Task: estimate the r²SCAN+rVV10 result for a neutral Cu-on-B antisite in CuB2SnO6 [P-1] (30-atom cell, from the pure elements) (remark: doubtful: it includes the strain energy of another functional's geometry).
Answer: defect formation enthalpy ΔHf 7.04 eV

Q: What does PBEsol give for MgTiZn [P4/nmm]?
A: The lowest zone-centre optic mode frequency (negative when imaginary) is 104.1 1/cm.

Q: What does PET-OMat-S (machine-learned potential) give for a neutral native silicon interstitial (Siᵢ) in Zr₃TiWSi₃ [P6̄c2, hexagonal] (vs. pure elements, 32 atoms/cell)?
A: The defect formation enthalpy ΔHf is 0.50 eV.

Task: estimate the PBEsol result for tetragonal scheelite BiVO4 [I41/a].
Answer: incompressibility 138 GPa
Experimentally, BiVO4 (C2/c) has a bulk modulus of 150 GPa.

Task: estimate the PBEsol result for a tin-for-arsenic substitution (Sn(As)) (next to 3 As, 2 Mo and 1 V) in VMoAs₄ [Cm, monoclinic] (1 out of 24).
Answer: mean density of states in a window of roughly ±0.4 eV centred on EF 0.446 states/eV per atom

Q: What does PBEsol give for the (11-20) surface of Ni3InBi [P-6m2] (8.5 Å film)?
A: The WF is 4.43 eV.

Task: estimate the PET-OMat-S+D3(BJ) (machine-learned potential) result for BiSbSSe2 [P2/m].
Answer: V/N 26.5 A^3/atom

Q: What does r2SCAN give for an indium-for-ruthenium substitution (In(Ru)) (site 1 of 2) in Ru₂IrCo₃ [Amm2, orthorhombic] (1 out of 12)?
A: The substitution energy is 0.31 eV.

Q: What does PET-OMAD-S (machine-learned potential) give for a silver-for-indium substitution (Ag(In)) in MgLa₃Pt₂AuIn₂ [Amm2, orthorhombic] (1 out of 8)?
A: The substitution energy is 0.58 eV.

Q: What does SOGGA give for a neutral fluorine interstitial (Fᵢ) in SrSiO₃ [Pm3̄m, cubic] (vs. pure elements, 40 atoms/cell) (remark: doubtful: it includes the strain energy of another functional's geometry)?
A: The defect formation enthalpy ΔHf is 3.49 eV.

Q: What does WC give for a neutral calcium-on-lead antisite defect (Ca(Pb)) (site 2 of 2) in CaPb₄S₅ [Immm, orthorhombic] (vs. pure elements, 30 atoms/cell) (remark: doubtful: it includes the strain energy of another functional's geometry)?
A: The defect formation enthalpy ΔHf is -3.26 eV.

Q: What does HSE06 give for an arsenic-for-tellurium substitution (As(Te)) (site 2 of 2) in ordered CdS₀.₂₅Te₀.₇₅ [Amm2, orthorhombic] (1 out of 12) (remark: doubtful: it includes the strain energy of another functional's geometry)?
A: The substitution energy is 1.91 eV.

Q: What does MACE-MPA-0 (machine-learned potential) give for Y₂SnN [R3̄m, rhombohedral]?
A: The V/N is 21.0 A^3/atom.

Task: estimate the MACE-MPA-0 (machine-learned potential) result for Co substituting for Zn in stannite Cu2ZnSiTe4 [I-42m] (1 in 4).
Answer: substitution energy 1.33 eV

Q: What does r2SCAN give for Pb substituting for S in S [P3221] (1 in 54) (remark: doubtful)?
A: The relative variation of the volume per atom is 0.715 %.

Q: What does r2SCAN give for a neutral Pt vacancy (4-fold site) in Ca2Pt3NiSi4 [P-4m2] (30-atom cell)?
A: The mean density of states in a window of roughly ±0.4 eV centred on EF is 0.439 states/eV per atom.

Task: estimate the r²SCAN+D3(BJ) result for a zirconium-for-titanium substitution (Zr(Ti)) (next to 3 Se and 3 Te) in Ti₂Pd₃Te₈Se₂ [P3m1, trigonal] (1 out of 6).
Answer: mean density of states in a window of roughly ±0.4 eV centred on EF 0.543 states/eV per atom

Q: What does PBEsol give for a chromium-for-silicon substitution (Cr(Si)) in wurtzite-stannite Cu₂HgSiS₄ (1 out of 4)?
A: The substitution energy is 0.82 eV.

Task: estimate the HSE06 result for a tin-for-phosphorus substitution (Sn(P)) (site 1 of 4) in ordered GaP₀.₅As₀.₅ [Pm, monoclinic] (1 out of 8) (remark: doubtful: it includes the strain energy of another functional's geometry).
Answer: substitution energy 2.24 eV

Task: estimate the PBEsol result for an iron-for-nickel substitution (Fe(Ni)) (site 2 of 3) in Sr₂Ni₄Ga₃Sn [C222, orthorhombic] (1 out of 12).
Answer: substitution energy 1.08 eV

Task: estimate the rVV10 result for As substituting for C in H3Sn2PCO3Cl2 [P-1] (1 in 4).
Answer: M_tot per cell 1 μB and maximum spin magnetic moment on a single atom 0.136 μB

Task: estimate the HSE06 result for the (101̄0) facet of Sc₃RuPt₂ [P3̄m1, trigonal] (slab thickness = 7.9 Å).
Answer: WF 3.54 eV

Task: estimate the RS-DDH result for an antimony-for-phosphorus substitution (Sb(P)) (site 2 of 4) in In₂GaP₂As [Cm, monoclinic] (1 out of 12).
Answer: calculated widest gap in the density of states around EF 0.888 eV and calculated HOMO-LUMO gap 0.888 eV

Task: estimate the PBEsol result for Pt₂Cu₅ [C2/c, monoclinic].
Answer: mean density of states in a window of roughly ±0.4 eV centred on EF 0.440 states/eV per atom, polycrystalline shear modulus in the Voigt-Reuss-Hill approximation 57.41 GPa, Young's modulus (Voigt–Reuss–Hill average) 157.1 GPa, Voigt-Reuss-Hill Poisson ratio ν_VRH 0.368, polycrystalline longitudinal sound velocity 4.533 km/s and polycrystalline transverse sound velocity 2.069 km/s

Task: estimate the HSE06 result for the (101) surface of LaAuO [P4/nmm] (10.6 Å film).
Answer: mean nearest-neighbor separation 2.519 Å, extent of the slab's atomic coordinates along the surface normal 8.959 Å and min. internuclear distance 2.300 Å

Q: What does HISS+SOC give for Hf₂ZrS₄Se₂ [Cm, monoclinic]?
A: The calculated band-gap energy is 1.74 eV.

Q: What does TASK give for a sheet of ThOI2 [R3m] (1 layer)?
A: The electron affinity is 3.55 eV.

Q: What does AM05 give for the (1 0 0) facet of La₂Sc₂BiSb [I4mm, tetragonal] (slab thickness = 4.5 Å)?
A: The calculated band-gap energy is 0.00 eV.

Task: estimate the r²SCAN+D3(BJ)-ATM result for a carbon-for-sulfur substitution (C(S)) (site 1 of 2) in 4H-ZnS (1 out of 16) (remark: doubtful: the moment doesn't fit the electron count, so bands are partly filled on this k-mesh).
Answer: M_tot per cell 1.748 μB and maximum spin magnetic moment on a single atom 0.751 μB

Task: estimate the HISS result for Y substituting for Sc in a sheet of ScSe2 (1 in 12).
Answer: calculated widest gap in the density of states around EF 3.045 eV and calculated HOMO-LUMO gap 3.045 eV

Q: What does DSH give for a rhenium-for-silicon substitution (Re(Si)) in wurtzite-derived BeSiN₂ (1 out of 8) (remark: doubtful)?
A: The calculated widest gap in the density of states around EF is 2.860 eV.

Task: estimate the MS1 result for a bismuth-for-germanium substitution (Bi(Ge)) in chalcopyrite ZnGeP₂ (1 out of 16) (remark: doubtful: it includes the strain energy of another functional's geometry).
Answer: substitution energy 2.29 eV